compound, space group, case, functional, result
Y2HgO4, C2/m, -, r2SCAN, calculated bandgap 2.76 eV
C₆O₃N₆, P2₁, (110)-oriented surface, r2SCAN+rVV10, surface energy 0.18 J/m²